Computed values

When Ti₂Ta₂Pt₄Al₃Cu₅ [Fmm2] is calculated with DFT-PBEsol (remark: doubtful: the cell and its end members may not have kept one structure), the mixing energy relative to TiTaPt₂Al₄ and TiTaPt₂Cu₄ in the Pmm2 structure is -11.87 meV atom⁻¹.
We ran vdW-DF-C09 on a sheet of dehydroxylated pyrophyllite (Al2Si4O11) [P-1] (2 layers) and found that its ionisation energy is 6.91 eV.
We ran r2SCAN+D3(BJ)-ATM on a neutral rhodium antisite on the iridium site (Rh_Ir) in IrRh₃ [Pmmm] (supercell of 32 atoms, under iridium-rich conditions) and found that its defect formation energy is 0.06 eV.
We ran DFT-PBEsol on the ThIrBi (110) surface [F4̄3m] (7.2 Å thick layer) and found that its surface formation energy is 1.17 J/m².
When a sheet of BiInSb2Te6 is calculated with HSE12, the calculated largest gap near EF is 0.776 eV and the calculated energy gap between occupied and unoccupied states is 0.776 eV.
When BaAg₂Sn₂ [I4/mmm] is calculated with DFT-HSE06, the calculated band gap is 0.00 eV.
We ran HISS+SOC on the (100) surface of KPdH [Cmcm] (8.2 Å film) and found that its conduction band minimum below the vacuum level is 2.43 eV.
We ran rMS-RPBEl on the (110) surface of YAlC [Cmcm] (16.2 Å film) (remark: doubtful: it includes the strain energy of another functional's geometry) and found that its surface formation energy is 2.03 J/m².
We ran DFT-r2SCAN on the CuZrF₆ (001) surface [C2/m] (12.4 Å thick layer) and found that its total magnetic moment per atom is 0.12 μ_B/atom.
When the LaIr₂Al₂ (100) surface [P4/nmm] (6.4 Å thick layer) is calculated with DFT-r2SCAN, the surface formation energy is 1.63 J/m².
When Ti substituting for Hf in HfFeZn4 [F-43m] (1 in 4) is calculated with HSEsol (remark: doubtful: a missing or small moment may come from starting with too little spin, or none), the calculated largest gap near EF is 0.393 eV and the calculated energy gap between occupied and unoccupied states is 0.393 eV.
We ran HISS on Ta5Ti3C8 [C222] and found that its density of states N(E) averaged over approximately EF ± 0.4 eV is 0.228 states/eV per atom.
We ran DFT-PBEsol on BaAlGa₃O₇ [P6₃] and found that its reciprocal of the direction-averaged inverse hole effective mass is 2.031 m_e, its GH is 71.87 GPa, its Young's modulus E in the Hill approximation is 185.1 GPa, its highest phonon frequency at q = 0 for the cell used in the calculation is 801.9 cm-1, its mixing energy relative to BaGa₄O₇ and BaAl₄O₇ in the P63/m structure is -7.647 meV atom⁻¹ and its VRH Poisson's ratio is 0.288.
When ordered InP₀.₆₂₅As₀.₃₇₅ [Cm] is calculated with GW (G₀W₀@r2SCAN), the calculated largest gap near EF is 0.855 eV and the calculated energy gap between occupied and unoccupied states is 0.855 eV.
When a neutral Cu vacancy in Ac2CoCuO6 [C2/m] (40-atom cell) is calculated with DFT-HSE06 (remark: doubtful), the net μ_spin per cell is 9 μB.
We ran DFT-r2SCAN on the RbO₃ (010) surface [P2₁/c] (14.1 Å thick layer) and found that its workfunction is 4.19 eV.
When the Ru₃B (110) surface [Cmcm] (8.0 Å thick layer) is calculated with DFT-r2SCAN, the surface formation energy is 3.52 J/m².
When GeSi₂C₂Sn [Pmm2] is calculated with DFT-HSE06, the density of states N(E) averaged over approximately EF ± 0.4 eV is 0.133 states/eV per atom.
We ran DFT (LDA) on CdAg₁₁Al₂₀ [I4̄m2] and found that its density of states N(E) averaged over approximately EF ± 0.4 eV is 0.366 states/eV per atom.
When Ba₃Sr₃Mg₃Zn₂HgN₃ [Pmmm] is calculated with DFT-r2SCAN, the density of states N(E) averaged over approximately EF ± 0.4 eV is 0.632 states/eV per atom, the highest phonon frequency at q = 0 for the cell used in the calculation is 570.0 cm-1 and the mixing energy relative to BaSrMgZnN and BaSrMgHgN in the Pmmm structure is -0.422 meV atom⁻¹.
We ran DFT-HSE06 on the (11-20) surface of CsCrSe2 [R-3m] (9.6 Å film) (remark: doubtful: it includes the strain energy of another functional's geometry) and found that its surface formation energy is 0.34 J/m².
When Y15TaIr12Au4 [I4mm] is calculated with DFT (LDA), the density of states N(E) averaged over approximately EF ± 0.4 eV is 0.571 states/eV per atom.
When Ag₂SiSe₃ [P2₁/c] is calculated with DFT-r2SCAN, the reciprocal of the direction-averaged inverse hole effective mass is 1.052 m_e.
When the TaPt (110) surface [P4/mmm] (5.9 Å thick layer) is calculated with DFT (LDA), the workfunction is 4.46 eV.